| Compound | Symmetry | System | Functional | Remark | Result |
|---|---|---|---|---|---|
| Si | Fd-3m | Bi substituting for Si at an extrinsic stacking fault (ESF) on (111), charge 0, with its carrier, as in a heavily doped crystal, relative to its site in the bulk | r2SCAN (VASP) | not checked against measurements | segregation energy in a cubic-stacked layer 1.2 Å from the fault centre -0.011 eV; site energy at 2.0 Å from the fault center (hexagonal stacking) -0.036 eV; site energy at 4.3 Å from the fault center (hexagonal stacking) -0.042 eV; segregation energy in a cubic-stacked layer 5.1 Å from the fault centre -0.038 eV; segregation energy in a cubic-stacked layer 13.8 Å from the fault centre 0.000 eV |
| lanthanum-doped tetragonal Hf0.5Zr0.5O2 (space group P42/nmc) with La on 6.25% of its cation sites and compensating vacancies on 1.56% of its O sites | - | clamped to the polar phase's (111) plane at -2% biaxial strain, in its own lowest orientation, one quasi-random Hf15Zr15La2O63 cell | r2SCAN meta-GGA | not checked against measurements; the tetragonal cell is distorted, and is tetragonal only on average | short lattice constant of the pseudocubic cell 5.121 Å; intermediate axis length of the pseudocubic unit cell 5.129 Å; long-axis lattice parameter of the pseudocubic cell 5.277 Å |
| ZrO2, antipolar o-phase (Pbca), Ca on 3.12% of cation sites, 1.56% of O sites vacant for charge compensation and another 1.56% of O sites vacant without compensation | - | stress-free, one quasi-random Zr31CaO62 cell | r2SCAN+rVV10 | not checked against measurements | short lattice constant of the pseudocubic cell 5.034 Å; intermediate axis length of the pseudocubic unit cell 5.097 Å; long-axis lattice parameter of the pseudocubic cell 5.261 Å |
| Te-doped Σ9 (221)[1-10] symmetric tilt grain boundary of fcc Cu | - | one solute atom per 0.77 nm² | RPBE | only its sign in r2SCAN was checked against measurements | free-surface minus interface segregation energy per solute atom (Rice-Wang, negative = embrittling), with the solute at its as-cleaved surface site -2.09 eV |
| a-InGaZnO4 | - | O atom (neighbours Ga at 1.97 Å (which has 4 O), Ga at 1.99 Å (4 O), Ga at 2.02 Å (4 O), Zn at 2.20 Å (5 O); 2.43 Å from the defect) at an O vacancy (charge +2; the missing O was bonded to 1 Ga and 2 Zn; nearest metals Zn at 1.9 Å, Ga at 2.1 Å, Zn at 2.6 Å, Zn at 2.8 Å and Zn at 3.3 Å) | LAK on r2SCAN geometries | such values missed their lab check; a learned potential made the glass; the sign means little, as η is near 1 | ¹⁷O quadrupole coupling C_Q (eQV_zz/h) -3.02 MHz; electric field gradient asymmetry parameter 0.96 |
| free-standing HfO2 slab (parent phase: non-polar orthorhombic Pbcn, orientation: (001), cation layers: 6) | - | indexed on a 4.9 × 5.7 × 5.2 Å cell, with 2 H2O taken up on each face per 28 Å² cell | r2SCAN+rVV10 | not checked against measurements | percent change in the distance between cation planes 1 and 2 with respect to the bulk (counting inward from each surface and averaging the two) 0.3 %; percent change in the distance between cation planes 2 and 3 with respect to the bulk (counting inward from each surface and averaging the two) -0.1 %; percent change in the distance between cation planes 3 and 4 with respect to the bulk (counting inward from each surface and averaging the two) 0.0 % |
| amorphous In-Ga-Zn-O (In:Ga:Zn = 4:1:1) | - | O atom (neighbours Zn at 2.01 Å (which has 4 O), In at 2.16 Å (6 O), In at 2.17 Å (7 O), In at 2.44 Å (6 O)), defect-free, quenched sample 4 | LAK ΔSCF on r2SCAN geometries | not checked against measurements; a learned potential made the glass | O 1s core-level shift (CLS) from the mean O binding energy in the pristine film -0.43 eV |
| amorphous oxide of Ga and Zn in the atomic ratio 1:5 | - | O atom (bonded to 2 Ga and 1 Zn at 1.80 to 1.97 Å), defect-free, quenched sample 1 | r2SCAN with semicore states | such values missed their lab check; a learned potential made the glass | ¹⁷O quadrupole coupling C_Q (eQV_zz/h) 5.51 MHz |
| bare (111)-oriented Cu2O surface | - | ordered monolayer of the amine C10H6F17N (R-NH2 → RNH2*, R = 1H,1H,2H,2H-perfluorodecyl), 3.23 molecules per nm², 1 per cell | rev-vdW-DF2 | this kind of calculation missed its lab check; such changes were mostly too negative; a non-stoichiometric surface may be more stable; includes a rearrangement of the surface | work function shift ΔΦ on coating (vacuum-level step, excluding band bending) -1.77 eV |
| beryllium atom replacing tin in a free-standing 1T-SnS2 monolayer | - | - | rev-vdW-DF2 | such values missed their lab check | transition level ε(0/−2) measured from the VBM 1.79 eV; transition level ε(0/−2) measured down from the CBM -0.31 eV; ε(0/-2) vs. vacuum -5.15 eV |
| AgPt5Si | P4/mmm | - | RPBE + Boltzmann transport | the same calculation in r2SCAN missed its lab check | electron mean free path λ along a at 295 K, from the ρλ product and the phonon-limited resistivity 6.09 nm; EMFP at 295 K, ∥ c (ρλ product / phonon-limited resistivity) 4.86 nm; a-axis electron mean free path at 295 K (current-weighted average) 7.95 nm; current-weighted electron MFP along c at 295 K 5.70 nm |
| the reaction SiH3F* → SiH2F* + H* on Si-terminated NiSi2(111) | - | - | RPBE//rev-vdW-DF2 | not checked against measurements | reaction energy for separately adsorbed reactants and products -0.59 eV |
| amorphous TiO2 with 4.1 OH per nm² | - | reaction [C6H6N]* + MoO2Cl2 → Cl* + [C6H6N]MoO2Cl at a full inhibitor layer of aniline (bound by aniline + OH* → C6H6N* + H2O; 2.7 per nm²), 1.46 nm² cell, gas at 10 Pa | transition-state theory on HSE06-D3(BJ)//r2SCAN+rVV10 | not checked against measurements; an unconfirmed saddle; one patch of a glass that a learned potential made; with estimated vibrations | lg(k/s⁻¹) for the reaction starting from the adsorbed state, 400 °C 6.4 |
| gas-phase reaction [InMe2(SMe)]2 → 2 InMe2(SMe) | - | - | ωB97M(2)//PBE0-D3(BJ) | not checked against measurements | dissociation enthalpy at 298 K 161.7 kJ/mol |
| SiF4 adsorbed on Si-terminated ZrSi2(021) (axes c < a < b) | - | - | detailed balance with unit sticking on optB88-vdW//rev-vdW-DF2 | the same calculation in rev-vdW-DF2 missed its lab check on binding energies | log10(kd/s⁻¹) for desorption at 200 °C 12.3; log10(kd/s⁻¹) for desorption at 300 °C 12.6; log10(kd/s⁻¹) for desorption at 400 °C 12.8 |
| O vacancy near the interface of HfO2/SiO2 on the Si(001) substrate | - | 0.1 Å into the amorphous HfO2 from interface 2, the first interface of SiO2 with HfO2, at a site bonded to 2 Hf + 1 Si | HSE06 hybrid DFT | one site in one model; the defect moves or rebonds away from this site | net spin magnetic moment in charge state +2 0.00 μ_B; shortest distance between neighbouring atoms across the vacancy, Si-Hf, charge state +2 3.40 Å |
| zinc-blende Ge0.5Si0.5 | - | Ag substituting for Ge (Ag_Ge) | r2SCAN meta-GGA | this charge state isn't settled | dNN(Ag–Si) at q = +1 2.40 Å; displacement of Ag from the lattice site in charge state +1 0.16 Å |
| gas-phase dissociation Hthd⁺ → (CH3)3CCCHC(O)C(CH3)3 + OH⁺ | - | parent molecule: 2,2,6,6-tetramethyl-3,5-heptanedione (enol) | ωB97M-V//ωB97X-D3(BJ) | not checked against measurements | dissociation energy (T = 0 K) 9.84 eV |
| gas-phase dissociation GeCl(OEt) → GeCl + OEt | - | - | PBE0-D3(BJ)//ωB97X-D3(BJ) | not checked against measurements; a structure keeps a stray imaginary mode | BDE(0 K) 3.73 eV |
| ordered ZnSe0.25S0.75 | P-43m | Sb substituting for Se (Sb_Se), an ordered alloy | r2SCAN with HSE06 band edges | a further charge may be stable; a charge may not be stable; this method missed its lab check | maximum stable charge state 5 e |
| amorphous Ga-Zn oxide (Ga:Zn = 5:1) | - | O atom (bonded to 2 Ga and 1 Zn at 1.83 to 1.98 Å), defect-free, quenched sample 1 | r2SCAN meta-GGA | such values missed their lab check; a learned potential made the glass | ¹⁷O quadrupole coupling C_Q (eQV_zz/h) 4.64 MHz; electric field gradient asymmetry parameter 0.65 |
| the gas-phase reaction cyclo[CH2CH2CH2CH2CH2CH2CH2CH2] → cyclo[CH2CH2CH2CH2CH2CH2CH2CH] + H | - | - | PBE0-D3(BJ) | - | enthalpy of reaction at 298 K 375.0 kJ/mol; ΔrS at 298 K, 1 bar 130 J/(mol K) |
| conversion of surface-bound NH3 to surface-bound NH2 and one H adatom on Ru(0001) with acac preadsorbed at an areal density of 2.5 nm⁻² | - | 1.59 nm² cell, acac: acetylacetonate | harmonic transition-state theory on r2SCAN+rVV10//rev-vdW-DF2 | the same calculation in rev-vdW-DF2 missed its lab check on clean surfaces' barriers; the barrier may be too high, as the path starts above the reactants' lowest state | log10 of the rate constant of the forward reaction in s⁻¹ at 200 °C -2.0; log10 of the rate constant of the forward reaction in s⁻¹ at 300 °C 0.8; log10 of the rate constant of the forward reaction in s⁻¹ at 400 °C 2.7; common logarithm of the rate constant of the back reaction in s⁻¹ per site, at 300 °C and unit coverages -1.5; log10 γ (reaction probability per gas-phase collision with the surface, no blocking by the layer, 300 °C) -4.2 |
| the gas-phase ligand exchange Ir(MeCp)(cod) + Al(CH3)3 → Ir(CH3)(cod) + Al(MeCp)(CH3)2 | - | cod: 1,5-cyclooctadiene | transition-state theory with Eckart tunneling on PBE0-D3(BJ)//ωB97X-D3(BJ) | not checked against measurements; in ωB97M-V at 300 °C it's limited by the products' separation, so only an upper bound; part of the path wasn't followed, so the barrier may be higher | log₁₀ of the rate coefficient in cm³ molecule⁻¹ s⁻¹ at 100 °C in the high-pressure limit -32.6; log₁₀ of the rate coefficient in cm³ molecule⁻¹ s⁻¹ at 200 °C in the high-pressure limit -27.4; log₁₀ of the rate coefficient in cm³ molecule⁻¹ s⁻¹ at 300 °C in the high-pressure limit -24.0; log₁₀ of the rate coefficient in cm³ molecule⁻¹ s⁻¹ at 400 °C in the high-pressure limit -21.6 |